First-principles data

Q: What does RPBE give for RuAl (CsCl prototype), Σ5 (310)[001] symmetric tilt GB, P on Ru site (A = 0.84 nm² per solute) (remark: not checked against measurements)?
A: The solute segregation energy to the energetically preferred site from a substitutional site in bulk RuAl (negative if bound) is -2.27 eV.